Formula, Symmetry, System, Functional, Remark, Result
tetragonal UNI, P4/nmm, "ultrathin sheet, layer count 2", BEEF-vdW, doubtful, density of states within about 0.2 eV of the Fermi level 1.314 states/eV per atom; spin polarisation near the Fermi level 100 %
Sc4RhAu2Ag, R-3m, -, r2SCAN+SOC, -, density of states within about 0.2 eV of the Fermi level 0.646 states/eV per atom
tetragonal PtAgCu2, I4/mmm, -, HSE06 hybrid DFT, -, density of states within about 0.2 eV of the Fermi level 0.191 states/eV per atom; mean Fermi velocity 12.03 10⁵ m/s
rhombohedral Mo3N2, R-3m, "(10-11) face, film thickness 4.9 Å", r2SCAN meta-GGA, -, density of states within about 0.2 eV of the Fermi level 0.492 states/eV per atom